Computed values

Cs3KH4 (Cmmm)
functional: AM05
conduction-band effective mass: 0.49 m_0

ZrRh2Ag (P4/mmm)
functional: PBEsol
bulk modulus K: 200 GPa